First-principles data

ZrMgSc$_2$N (P4/mmm) by r2SCAN meta-GGA → E$_f$ -0.9 eV atom⁻¹
Pb$_4$BaTe$_5$ (Immm) by r2SCAN+rVV10 → E$_f$ -0.8 eV atom⁻¹